We ran r2SCAN+rVV10 on Na3NpSb2Se6 (#12) and found that its magnetization M is 0.00 μ_B/atom.